According to PET-OMAD-S (machine-learned potential), HfIn3N4 (Pm-3m) has a V/N of 12 A^3/atom.

At the vdW-DF2 level, BaMgGa₃ (#119) shows a V/N of 27 A^3/atom.